Simulation summary

HSE06 on r2SCAN geometries predicts that S_C at a single Shockley stacking fault (1SSF) of type (4,2) on (0001) in hexagonal silicon carbide (No. 186) (6H polytype, Zhdanov numbers counted towards the Si face, charge 0) (remark: not checked against measurements; the cell has little or no gap; the charge may not stay on the guest; a lower structure may be missing) has a ΔE_seg (site adjacent to the fault plane, nearest position, negative = segregation favored) of -0.138 eV and a ΔE_seg (most favorable site near the fault, negative = segregation favored) of -0.482 eV.

r²SCAN predicts that La_Cu at the (111) intrinsic stacking fault in cubic copper (No. 225) (remark: not checked against measurements) has a ΔE_seg (site adjacent to the fault plane, nearest position, negative = segregation favored) of -0.131 eV.